Calculated properties

Crystal, Symmetry, System, Functional, Remark, Result
Ga2Si, C2/m, -, GGA-PBEsol, doubtful, avg. NN distance r_NN 2.696 Å; lattice parameter c 7.625 Å; angle between the a and c axes of the conventional cell 106.3 deg
Pd3In, Pm-3m, "+2% uniaxial strain along [001], other dimensions held", r²SCAN, -, avg. NN distance r_NN 2.828 Å; shortest In nearest-neighbour distance 2.828 Å; maximum first-shell bond length around indium 2.856 Å
Y3CuSi2Al3, P-62m, on the lattice of Y3CuGa2Al3, r²SCAN, -, avg. NN distance r_NN 2.737 Å; ⟨d⟩ from the Si site to its 9 NNs 2.904 Å
LiAg4H5, I4/m, on the lattice of LiAg4F5, r²SCAN, -, avg. NN distance r_NN 1.901 Å; average first-shell bond length around the H site 2.066 Å
BiNaS2, No. 166, using the CuBiS2 cell parameters, r²SCAN, -, avg. NN distance r_NN 2.422 Å; ⟨d⟩ from the Na site to its 2 NNs 2.321 Å
Zn2GeSiN4, No. 82, "biaxially strained by -3% in the (001) plane, cell otherwise fixed", r²SCAN, -, avg. NN distance r_NN 1.802 Å; shortest Zn nearest-neighbour distance 1.983 Å; maximum first-shell bond length around zinc 1.990 Å
AgCaSbO4, No. 82, using the CaAgAsO4 cell parameters, GGA-PBEsol, -, avg. NN distance r_NN 1.983 Å; ⟨d⟩ from the Sb site to its 4 NNs 1.882 Å
HgCu4O5, No. 87, -, r²SCAN, -, avg. NN distance r_NN 2.004 Å; ⟨d⟩ from the Cu site to its 6 NNs 2.160 Å
Li2RbAsBr6, No. 148, using the RbLi2SbBr6 cell parameters, r²SCAN, -, avg. NN distance r_NN 2.779 Å; ⟨d⟩ from the As site to its 6 NNs 2.678 Å
AgZn3, I4/mmm, on the lattice of PdZn3, r²SCAN, -, avg. NN distance r_NN 2.618 Å; ⟨d⟩ from the Ag site to its 12 NNs 2.701 Å
L12 Mn3Ge, Pm-3m, "+2.4% uniaxial strain along [001], other dimensions held", r²SCAN, -, avg. NN distance r_NN 2.675 Å; shortest Mn nearest-neighbour distance 2.675 Å; maximum first-shell bond length around manganese 2.707 Å
ZnMgSr2, No. 123, under +3.38% shear between [100] and [001], r²SCAN, -, avg. NN distance r_NN 3.397 Å; shortest Sr nearest-neighbour distance 3.328 Å; maximum first-shell bond length around strontium 3.937 Å